DFT results

With LC-ωPBE-D3(BJ)/SMD//B3LYP-D4, we obtain for aqueous Si–N bond cleavage in Si(NH2)2(OH)-NHSiH3 (Si3N4 cluster model) by H2O with the assistance of H3PO4 (with 3 extra explicit water molecules and 1 M etchant, via an associative route) (remark: this method missed its lab check; the vibrations don't confirm a saddle) a G(TS1) − G(separated reactants) for Si–O formation at 25 °C of 12.6 kJ/mol.
With LC-ωPBE-D3(BJ)/SMD//B3LYP-D4, we obtain for H2O2-mediated oxidation of the SiGe model compound GeH(SiH3)F–H at the Ge–H bond in water (explicit solvation by 3 extra waters, 1 molar etchant, oxidation in more than one elementary step) (remark: this method missed its lab check; in ωB97M-V/SMD it lies below a neighboring minimum, so is no barrier from that side) a Gibbs energy change at 25 °C on going from the separated reactants to transition state 1 (Ge-O formation accompanied by 2 H transfers) of 61.8 kJ/mol.
With PBE0-D3(BJ)/SMD//B3LYP-D4, we obtain for the aqueous cleavage of the Si-Si bond of Si(SiH3)2F-SiH3 (a cluster model of silicon) by F⁻ (3 further explicit waters, etchant at 1 mol/L, associative path) (remark: this method missed its lab check; no saddle was found, so a constrained structure stands in for it) a G(TS1) − G(separated reactants) for Si–F formation at 25 °C of 38.2 kJ/mol and a G_rel of the second TS (Si–Si bond rupture, 25 °C, zero at the isolated reactants) of 79.9 kJ/mol.
Calculations on F⁻ attack on a Si(OSiH3)F2-OSiH3 cluster representing SiO2 with Si–O bond rupture in aqueous medium (with 3 extra explicit water molecules and 1 M etchant, via an associative route) with LC-ωPBE-D3(BJ)/SMD//B3LYP-D4 (remark: this method missed its lab check; in ωB97M-V/SMD it lies below a neighboring minimum, so is no barrier from that side) yield a G(TS1) − G(separated reactants) for Si–F formation at 25 °C of 24.5 kJ/mol.
With ωB97M-V/SMD//B3LYP-D4, we obtain for the aqueous cleavage of the Si-O bond of SiF3-OSiH3 (a cluster model of SiO2) by F⁻ with NH4⁺ (3 further explicit waters, etchant at 1 mol/L, its parts already together, associative path) (remark: this method missed its lab check; no saddle was found, so a constrained structure stands in for it; in ωB97M-V/SMD it lies below a neighboring minimum, so is no barrier from that side) a G(TS1) − G(separated reactants) for Si–F formation at 25 °C of 23.7 kJ/mol.
Calculations on Si-O acid hydrolysis of SiF3-OSi(NH2)3 (SiON cluster model) by H3O⁺(aq) (with 3 extra explicit water molecules and 1 M etchant, via an associative route) with PBE0-D3(BJ)/SMD//B3LYP-D4 (remark: this method missed its lab check; no saddle was found, so a constrained structure stands in for it) yield a G(TS1) − G(separated reactants) for Si–O formation at 25 °C of 0.2 kJ/mol.
With r²SCAN-D4/SMD//B3LYP-D4, we obtain for the aqueous Si(OH)F2-F + H2O reaction (Si–F cleavage assisted by HF) (with 3 extra explicit water molecules and 1 M etchant, via an associative route) (remark: this method missed its lab check; in ωB97M-V/SMD it lies below a neighboring minimum, so is no barrier from that side) a G(TS1) − G(separated reactants) for Si–O formation at 25 °C of 27.2 kJ/mol and a relative Gibbs energy of TS2 (hydrogen transfer, 25 °C, separated reactants as zero) of 3.0 kJ/mol.
With r²SCAN-D4/SMD//B3LYP-D4, we obtain for Si–Si bond cleavage in the silicon cluster model Si(SiH3)F2-SiH3 by OH⁻ in the presence of N(CH3)4⁺ in aqueous solution (associative route in 1 M pre-associated etchant with 3 extra explicit solvent waters) (remark: this method missed its lab check; in ωB97M-V/SMD it lies below a neighboring minimum, so is no barrier from that side) a Gibbs energy change at 25 °C on going from the separated reactants to transition state 1 (Si-O formation accompanied by 2 H transfers) of 19.3 kJ/mol.
Calculations on acid hydrolysis of the Si–N bond in the silicon nitride cluster model SiH(OH)2-NHSiH3 by H3O⁺ in aqueous solution (with 3 extra explicit water molecules and 1 M etchant, via an associative route) with LC-ωPBE-D3(BJ)/SMD//B3LYP-D4 (remark: this method missed its lab check; the vibrations don't confirm a saddle) yield a G(TS1) − G(separated reactants) for Si–O formation at 25 °C of 43.1 kJ/mol.
Calculations on the aqueous cleavage of the Si-C bond of SiF3-CH3 (a cluster model of a low-k organosilicate) by OH⁻ (4 further explicit waters, etchant at 1 mol/L, associative path) with LC-ωPBE-D3(BJ)/SMD//B3LYP-D4 (remark: this method missed its lab check; in ωB97M-V/SMD it lies below a neighboring minimum, so is no barrier from that side) yield a G(TS1) − G(separated reactants) for Si–O bond formation with H transfer at 25 °C of 36.0 kJ/mol.
Calculations on the aqueous-phase reaction SiH(GeH3)2-SiH3 + F⁻ (Si–Si cleavage, SiGe cluster model) (with 3 extra explicit water molecules and 1 M etchant, via an associative route) with PBE0-D3(BJ)/SMD//B3LYP-D4 (remark: this method missed its lab check; the vibrations don't confirm a saddle) yield a G(TS1) − G(separated reactants) for Si–F formation at 25 °C of 63.1 kJ/mol.
Calculations on the oxidation of the Si–H bond in Si(OH)F2-H by H2O2 in aqueous solution (explicit solvation by 3 extra waters, 1 molar etchant, oxidation in more than one elementary step) with LC-ωPBE-D3(BJ)/SMD//B3LYP-D4 (remark: this method missed its lab check; in ωB97M-V/SMD it lies below a neighboring minimum, so is no barrier from that side) yield a G(TS1) − G(separated reactants) for Si–O bond formation with H transfer at 25 °C of 38.7 kJ/mol.